Computed values

compound & space group & functional & result \\
\hline
Sb3O2S2 & C2/m & r2SCAN+rVV10 & Sb 5s orbital occupancy per atom 1.7; occupied Sb 5s band centre relative to EF -7.96 eV; Sb 5p orbital occupancy per atom 1.9; occupied Sb 5p band centre relative to EF -3.90 eV; O 2p orbital occupancy per atom 5.0; occupied O 2p band centre relative to EF -4.35 eV \\
La3YP4 & P2/c & r2SCAN+rVV10 & 44 component of the elastic stiffness tensor in Voigt notation 64.2 GPa; 55 component of the elastic stiffness tensor in Voigt notation 64.1 GPa; 66 component of the elastic stiffness tensor in Voigt notation 51.3 GPa; 15 component of the elastic stiffness tensor in Voigt notation -18.1 GPa; 25 component of the elastic stiffness tensor in Voigt notation 17.7 GPa; 35 component of the elastic stiffness tensor in Voigt notation 0.0 GPa \\
SrMo2O5(SeO3)2 & P-1 & r2SCAN+rVV10 & bulk-to-shear modulus ratio 1.59; longitudinal sound velocity 4.19 km s⁻¹; transverse speed of sound 2.45 km s⁻¹; mean acoustic wave velocity 2.72 km s⁻¹; ΘD 332 K; minimum lattice thermal conductivity κ_min 0.85 W/(m·K) \\
La2In3Sn3 & Pmmm & r2SCAN meta-GGA & real relative permittivity (n² − k²) at 633 nm -17; imaginary permittivity ε″ at 633 nm 21 \\